Computed values

* reaction MoHCp(CO)* → MoH(Cp)* + CO* on Mo(110): optB88-vdW//rev-vdW-DF2 (remark: the same calculation in rev-vdW-DF2 missed its lab check; only an estimate, as no saddle converged; further bonds break past the saddle) activation barrier relative to the adsorbed reactant 0.91 eV
* reaction SiCl3* → SiCl2* + Cl* on Si-terminated ZrSi2(021) (axes c < a < b): r²SCAN+rVV10//rev-vdW-DF2 (remark: the same calculation in rev-vdW-DF2 missed its lab check; the barrier may be too low, as DFT didn't follow the whole path) activation barrier relative to the adsorbed reactant 0.50 eV
* the reaction HCOOH* → HCO* + OH* on Rh(111) precovered with 3.0 CH2CHCH2 per nm², 1.01 nm² cell: optB88-vdW//rev-vdW-DF2 (remark: the same calculation in rev-vdW-DF2 missed its lab check on clean surfaces' barriers) activation barrier relative to the adsorbed reactant 0.23 eV, reverse activation barrier from the separately adsorbed products 0.42 eV, ΔΔE_TS (covered − clean, each vs. gas phase) -0.08 eV
* elementary step AlBr2Cl* → AlBrCl* + Br* at the Al/Sc-terminated (111) surface of Al3Sc: r²SCAN+rVV10//rev-vdW-DF2 (remark: the same calculation in rev-vdW-DF2 missed its lab check) activation barrier relative to the adsorbed reactant 0.14 eV, transition-state energy referenced to the vapour-phase reactant -1.90 eV
* reaction Ni(EtCp)* → Ni* + (EtCp)* on Ni/Si-terminated NiSi(111): r²SCAN+rVV10//rev-vdW-DF2 (remark: the same calculation in rev-vdW-DF2 missed its lab check; the saddle has no imaginary mode on a rigid slab; DFT didn't follow the whole path) activation barrier relative to the adsorbed reactant 0.96 eV
* reaction Ta((CH3)3CN)(N(CH3)2)(NH2)* → Ta((CH3)3CN)(N(CH3)2)* + NH2* on N-terminated ε-TaN(10-11): RPBE//rev-vdW-DF2 activation barrier relative to the adsorbed reactant 0.80 eV
* H atom transfer from adsorbed CH2CNCH to the Al-terminated RuAl(100) surface, leaving CH2CNC*: RPBE//rev-vdW-DF2 (remark: the program warned about an electronic state; the barrier may be far too high, as the path may not begin at the reactant's lowest pose) activation barrier relative to the adsorbed reactant 1.40 eV
* elementary step CCHCHC(C)CCHO* + * → CCHCHC(C)C* + HCO* on Ru(0001): r²SCAN+rVV10//rev-vdW-DF2 (remark: the same calculation in rev-vdW-DF2 missed its lab check) activation barrier relative to the adsorbed reactant 0.79 eV